DFT results

| Crystal | Symmetry | Case | Method | Result |
|---|---|---|---|---|
| Mn2CoNi | Fm-3m | - | r²SCAN | theoretical band gap 0.00 eV |
| Mg2CdS3 | Fdd2 | (100) slab | r²SCAN | surface energy 0.60 J/m2 |
| GeSi4Cl2 | P-3m1 | - | the study of doping limits (r²SCAN+rVV10, against HSE06's band edges) | Fermi-level limit for hole doping, measured upward from the top of the valence band -1.00 eV; E_CBM − E_pin for n-type doping -0.31 eV |
| LuAgS2 | R-3m | - | HSE | formation energy -1.47 eV/atom |
| tetragonal Fe2B | I4/mcm | (101) slab, slab: large | r²SCAN | DFT-r2SCAN adsorption energy of atomic carbon 1.32 eV; DFT-r2SCAN adsorption energy of atomic oxygen 0.17 eV; E_ads(C) − E_ads(O) (r2SCAN) 1.14 eV |
| Ba8Bi4Rh3IrO20 | P1 | - | r²SCAN+rVV10 | mean atomic volume 16.1 Å3/atom |
| Nb5MoC6 | Cmcm | - | r²SCAN | bulk modulus B0 318 GPa |
| Sm2Ge2O7 | Pnma | - | r²SCAN | density ρ 5.87 g/cm^3; E_compound − E_competing phases 22 meV per atom |
| Be4As2O | R-3 | (0001) surface | r²SCAN+rVV10 | IP 5.17 eV |
| LiGaNb2O4 | P63/mmc | - | HSE | net magnetization 0.00 Bohr magnetons per atom |
| CsCu2NbSe2S2 | P-4 | - | r²SCAN+rVV10, with faces that a learned potential relaxed and DFT didn't | nanoparticle formation energy ΔEf at a size of 5 nm, using slab models relaxed only with a machine-learned interatomic potential -0.838 eV/atom |
| Be4ScTe6 | P-3m1 | - | r²SCAN | formation energy -0.59 eV/atom |
| Au17GaAl18S36 | Amm2 | - | HSE | net magnetization 0.00 Bohr magnetons per atom |
| NbIr3Ga2 | C2/m | - | GGA-PBEsol | mean atomic volume 14.8 Å3/atom |
| V14SiCH3Se28 | P3 | - | r²SCAN+rVV10 | formation energy -0.76 eV/atom |
| BaLa2ZnO5 | I4/mcm | - | r²SCAN | density ρ 6.74 g/cm^3; E_compound − E_competing phases -18 meV per atom; E_coh per atom 5.91 eV/atom |